First-principles data

Formula; Symmetry; System; Functional; Remark; Result
SiCl2CH3* → CH3* + SiCl2* over Ni-terminated δ-Ni2Si (100) (b < a < c); -; -; optB88-vdW//rev-vdW-DF2; not checked against measurements; reaction energy (each species adsorbed separately) 0.53 eV
underdense amorphous InGaZnO4 of density 5.53 g/cm³; -; "O atom (bonded to 1 Ga and 2 Zn; 3.49 Å from the defect) at an O vacancy (charge 0; the missing O was bonded to 1 Ga and 2 Zn; nearest metals Ga at 1.4 Å, Zn at 1.8 Å, Ga at 2.9 Å, Zn at 3.1 Å and Ga at 3.8 Å)"; LAK on r²SCAN geometries; "such values missed their lab check; a learned potential made the glass"; quadrupole coupling C_Q of ¹⁷O -5.06 MHz
monoclinic HfO2; P21/c; Sr on Hf's site next to interstitial H, net spin 1 μB at charge 0 and 0 μB at charge -1; DD-r²SCAN; "one charge is never the lowest (negative U); the host also self-traps holes; from an extrapolated curve; such barriers missed their lab check, and real ones can be far lower"; "classical capture barrier from the configuration-coordinate curves (hole capture at charge -1) 0.00 eV; Marcus capture barrier (hole capture at charge -1) 0.00 eV"
α-cristobalite SiO2(101) with 4.9 single silanols per nm²; -; ordered monolayer of the silanetriol C11H26O3Si (O-H* + R-Si(OH)3 → O-Si(OH)2R* + H2O, R = undecyl); optB88-vdW on rev-vdW-DF2 geometries; "not checked against measurements; the silanes aren't cross-linked; a small difference, which magnifies errors"; reaction energy per added molecule (on going from 2.45 to 4.90 per nm², negative if favourable) -2.0 eV
AlB2-type ScB2; P6/mmm; -; RPBE + Boltzmann transport with electron-phonon scattering; the same calculation in r2SCAN missed its lab check on Hall coefficients for a constant mean free path; "ordinary weak-field Hall coefficient at 295 K (negative if electron-like) (field along a) 0.772 ×10⁻¹⁰ m³/C; ordinary weak-field Hall coefficient at 295 K (negative if electron-like) (field along c) -0.291 ×10⁻¹⁰ m³/C; ordinary weak-field Hall coefficient at 295 K (negative if electron-like) (averaged over directions) 0.418 ×10⁻¹⁰ m³/C; phonon-limited Hall mobility at 295 K (from the means over directions) 5.0 cm²/(V s)"
Y-doped polar orthorhombic ZrO2 (Pca2₁) with Y on 6.25% of cation sites and charge-compensating vacancies on 1.56% of O sites; -; (001) thin film under +3% biaxial strain, one quasirandom Zr30Y2O63 supercell; r²SCAN+rVV10; not checked against measurements; "mean static permittivity (at fixed strain) 29.4; static permittivity normal to the film (at fixed strain) 31.7; mean optical permittivity 4.94; static permittivity along the long axis a (at fixed strain) 22.3; static permittivity along b (at fixed strain) 34.0; static permittivity along the polar axis c (at fixed strain) 31.7"
m-Hf0.5Zr0.5O2 (010) slab in vacuum (P21/c, 6 cation layers); -; Hf and Zr ordered on alternate planes, 1 peroxide-forming O added to each side of the 27 Å² slab cell; one-shot HSE06 on r²SCAN+rVV10 orbitals and geometries; "not checked against measurements; the k-mesh can miss a band edge"; "ionisation energy (mean of both faces) 8.89 eV; electron affinity (mean of both faces) 3.58 eV; theoretical band gap (counting any surface states) 5.32 eV"
zinc-blende AlP; F-43m, cubic; vacancy on P's site, defect charge +3, carrier-phonon scattering not included; PBEsol (partly with r²SCAN force constants) + T-matrix and Boltzmann transport; "the same calculation in r2SCAN missed its lab check on dopants that give free carriers; the defect's scattering is probably a little low; a lower structure may have been missed; this charge state may not be the stable one"; "lattice thermal conductivity at 300 K (1e17 defects/cm³) 82.4 W/(m K); lattice thermal conductivity at 300 K (1e18 defects/cm³) 80.1 W/(m K); lattice thermal conductivity at 300 K (1e19 defects/cm³) 64.7 W/(m K); lattice thermal conductivity at 300 K (1e20 defects/cm³) 31.3 W/(m K); lattice thermal conductivity at 300 K (1e21 defects/cm³) 10.4 W/(m K)"
reaction AlCpCl2* → AlCl2* + (Cp)* on Al-terminated RuAl(100); -; -; harmonic transition-state theory on optB88-vdW//rev-vdW-DF2; "the same calculation in rev-vdW-DF2 missed its lab check on barriers; the saddle has no imaginary mode on a rigid slab; close to its periodic image, so may depend on the cell's size; the saddle is mainly another motion than the bond's breaking"; "log10 of the forward rate constant in s⁻¹ (200 °C) 4.4; log10 of the forward rate constant in s⁻¹ (300 °C) 5.7; log10 of the forward rate constant in s⁻¹ (400 °C) 6.6; log10 of the backward rate constant in s⁻¹ (300 °C, per site at unit coverages) 8.4; log10 of the reaction probability per collision from the gas (300 °C) 0.0"
atomic Cl adsorbed on clean Ru(0001); -; 0.99 adsorbates per nm²; r²SCAN+rVV10; -; "deformation energy of the surface 0.04 eV; interaction energy of the deformed adsorbate and surface -4.21 eV; nonlocal dispersion term of the adsorption energy -0.20 eV; zero-point energy change on adsorption 0.03 eV; highest harmonic wavenumber of the adsorbate 272 cm-1"
inward hopping of O atoms at the NiAl(110) surface with Al/Ni termination; -; 10.0 O/nm² (7/cell), weakest-bound adatom, surface → subsurface (≤ 2.15 Å deep), most stable site of each, rest on the surface; r²SCAN+rVV10 on rescaled rev-vdW-DF2 geometries; "not checked against measurements; the saddle leads to a state with another adatom moved"; overall barrier (without zero-point energy) 1.90 eV
In-Ga-Zn oxide (amorphous, 10:1:1 metal atomic ratio); -; O atom (bonded to 4 In at 2.16 to 2.32 Å), non-defective cell, melt-quench realization 2; HSE06 on r²SCAN geometries; "such values missed their lab check; a learned potential made the glass"; quadrupole coupling C_Q of ¹⁷O 2.78 MHz